First-principles data

1. Sb3O(PO4)3 (No. 11): DFT (r2SCAN) calculated E_g^dir 1.73 eV, calculated band gap in the presence of spin-orbit coupling 1.72 eV
2. Sr3Rh2O9 (No. 167): DFT (r2SCAN) calculated E_g^dir 0.99 eV